DFT results

Q: What does optPBE-vdW give for In$_{7}$As$_{2}$Sb$_{5}$ (R3m, rhombohedral) (remark: doubtful: it includes the strain energy of another functional's geometry)?
A: The formation energy per atom is -0.10 eV atom⁻¹.

Q: What does LDA give for NaCO3 (R-3c)?
A: The formation energy per atom is -1.55 eV atom⁻¹.

Q: What does PET-MAD-S 1.6 (machine-learned potential) give for La$_{3}$CdAl$_{3}$Ge$_{2}$ (P$\bar{6}$2m, hexagonal)?
A: The formation energy per atom is -0.61 eV atom⁻¹.

Task: estimate the BEEF-vdW result for VB2 (R-3m).
Answer: formation energy per atom -0.63 eV atom⁻¹
In experiments on VB2 (P6/mmm), the formation enthalpy is -0.7041 eV/atom (298.15 K).

Q: What does PET-OMAD-S (machine-learned potential) give for MgPtIn (F$\bar{4}$3m, cubic)?
A: The formation energy per atom is -0.56 eV atom⁻¹.

Q: What does SCAN+rVV10 give for BaLa$_{2}$O$_{4}$ (Cmcm, orthorhombic) (remark: doubtful: it includes the strain energy of another functional's geometry)?
A: The formation energy per atom is -3.54 eV atom⁻¹.

Task: estimate the PET-OMat-S (machine-learned potential) result for VCo$_{3}$Se$_{4}$ (P$\bar{4}$3m, cubic).
Answer: formation energy per atom -0.33 eV atom⁻¹

Task: estimate the PET-OMat-S (machine-learned potential) result for Mn$_{2}$Fe$_{2}$HfZrSi$_{4}$ (C222, orthorhombic).
Answer: formation energy per atom -0.62 eV atom⁻¹

Q: What does HSE06 give for WIr3 (Pm-3m)?
A: The formation energy per atom is -0.34 eV atom⁻¹.

Task: estimate the LDA result for AgBa2ReO6 (Fm-3m) (remark: doubtful: it includes the strain energy of another functional's geometry).
Answer: formation energy per atom -2.28 eV atom⁻¹

Q: What does LDA give for Sn$_{2}$TiS$_{3}$Se$_{3}$ (P3m1, trigonal) (remark: doubtful: it includes the strain energy of another functional's geometry)?
A: The formation energy per atom is -0.67 eV atom⁻¹.

Task: estimate the MACE-MPA-0 (machine-learned potential) result for Ca$_{2}$CoNiIn$_{4}$ (Amm2, orthorhombic).
Answer: formation energy per atom -0.30 eV atom⁻¹